First-principles data

monoclinic FeCo2Ge4 (space group #12), +2.4% biaxial strain parallel to (001), zero out-of-plane strain / BEEF-vdW / net spin moment 0.13 μB per atom
Fe6In2SnSb (space group P-6m2), on the lattice of Pd6In2SnSb / PBEsol / net spin moment 1.42 μB per atom
orthorhombic In2CuVS4 (space group #38) / HSE06 / net spin moment 0.25 μB per atom
orthorhombic MnNi5Cu6 (space group #71), at p = 9 GPa / PBEsol / net spin moment 0.39 μB per atom
monoclinic Sr4CrFeO6 (space group #12), -0.8% strain applied along the [001] axis / HSE06 / net spin moment 0.17 μB per atom
monoclinic K4TiVF10 (space group #12) / PBEsol / net spin moment 0.19 μB per atom
hexagonal Hf2FeN (space group #194) / WC / net spin moment 0.18 μB per atom
Co2Al3 (space group I4/mmm), at 4.5 GPa / r²SCAN / net spin moment 0.22 μB per atom